Simulation summary

Crystal; System; Method; Average distance between the defect H and its 2 neighbouring Cd atoms in a supercell of 64 lattice sites sampled at a single k-point [Å]; Average distance between the defect Cl and its 2 neighbouring Cd atoms in a supercell of 64 lattice sites sampled at a single k-point [Å]
sphalerite-type CdTe; hydrogen-chlorine pair (Hᵢ–Cl_Te), q = 0, point group Cs; HSE06 at r2SCAN's lattice; 1.891; 2.616